Computed values

the C_Te + V_Te pair on opposite faces of a free-standing 2H-MoTe₂ monolayer was studied in HSE06 (remark: not checked against measurements), where its binding energy of the complex (> 0 is attractive) for neutral pair from neutral constituents equals 1.48 eV.